## cesium tellurite (P31m)
r²SCANh results
E_form: -1.53 eV/atom

## CsAgF3 (Pm-3m)
r²SCAN results
E_form: -2.08 eV/atom